crystal; symmetry; case; theory; remark; result
Ca6SeSTe4; C2/m; -; PET-MAD-S 1.6 (machine-learned potential); -; lowest ω_opt(Γ) (< 0 if imaginary) 59.48 1/cm
GaNiPtZr; P-6m2, no. 187; -; r²SCAN; -; ρ(300 K) 28.6 μΩ-cm
GeMoPdSi; Pmn21, no. 31; -; r²SCAN+D3(BJ)-ATM; -; computed energy band gap 0.00 eV
Hf3Sn; Pm-3m, no. 221; -; HISS; without LO-TO splitting; top zone-centre optical mode 156 1/cm
Cu3Mg3S4Te2; P3m1, no. 156; under 1 GPa pressure; HSE06; -; volume 22.3 Å³ per atom
PdTi2W; P4/mmm, no. 123; -; HSE06; -; ΔEf -0.38 eV atom⁻¹
PdPt2S4SeTe; P1, no. 1; -; rev-vdW-DF2; doubtful: it includes the strain energy of another functional's geometry; ΔEf -0.38 eV atom⁻¹
AlBP2; Pmn21, no. 31; uniaxial strain ∥ [100]: +2.25%; PBEsol; -; computed energy band gap 0.49 eV
K2O6TaTi; Fm-3m, no. 225; -; SevenNet-l3i5 (machine-learned potential); -; lowest ω_opt(Γ) (< 0 if imaginary) -109.3 1/cm
Bi2Cu2Zr; P-3m1, no. 164; -; LAK; -; volume 26.3 Å³ per atom
AsCu3S4; P-43m, no. 215; +0.8% biaxial strain parallel to (001); HSE06; -; "strain-induced change in total energy 0.649 meV/atom; mean in-plane normal stress in the tension-positive convention 0.698 GPa"
AlInLaY; Imm2, no. 44; -; r²SCAN; -; volume 27.2 Å³ per atom
molybdenum phosphide; Cmcm, no. 63; -; HSE06; -; "DOS within ~0.2 eV of EF 0.450 states/eV per atom; Fermi-surface average of vF 6.416 10⁵ m/s"
AlFe4In5Mn2; I4/mmm, no. 139; -; PBEsol; doubtful: the cell and its end members may not have kept one structure; mixing enthalpy with respect to P4/mmm MnFe2Al3 and P4/mmm MnFe2In3 28.76 meV/atom
AlGa2NP2; I-4m2, no. 119; -2.4% biaxial strain parallel to (001); PET-OMAD-S (machine-learned potential); -; "strain-induced change in total energy 8.709 meV/atom; mean in-plane normal stress in the tension-positive convention -3.587 GPa"
CsHPd2; Fd-3m, no. 227; -; PBEsol; -; computed energy band gap 0.79 eV
Zr2AgZn; P4/mmm; -; r²SCAN; -; lowest ω_opt(Γ) (< 0 if imaginary) 100.6 1/cm
BaSrAuGe; R3m; -; r²SCAN; -; volume 38.4 Å³ per atom
La3STe2; P-3m1, no. 164; under 6 GPa pressure; PBEsol; -; "phonon contribution to the basal-plane electrical resistivity at room temperature 28.93 μΩ-cm; phonon-limited resistivity along the c axis at room temperature 25.75 μΩ-cm; λ 0.353; electron mean free path at room temperature 6.272 nm"
HSbS2; C2/m; -; MACE-MPA-0+D3(BJ) (machine-learned potential); -; ΔEf -0.30 eV atom⁻¹
MoZr3; Cmmm, no. 65; in the unit cell of Ta3Mo; PBEsol; -; ρ(300 K) 36.9 μΩ-cm
BeHgSn2As4; I-42m; -; HSEsol; -; computed energy band gap 0.50 eV
CsHgLiSe2; I-4m2, no. 119; -; PBEsol+D3(BJ); -; effective mass of electrons 0.14 m_e
hafnium tungstate; P-3m1, no. 164; (0001) in-plane biaxial strain of +1.6%, no out-of-plane cell relaxation; HSE06+BSE; -; "binding energy of the lowest zero-momentum exciton 1.448 eV; lowest bright exciton energy 4.006 eV; refractive index at λ = 589 nm from the Bethe–Salpeter equation 1.968"